the WC-type NbN(11-20) surface in P-6m2 (8.9 Å thick film) was studied in PBEsol, where its work function equals 4.1 eV. As measured, NbN (phase not stated) has a work function of 3.92 eV.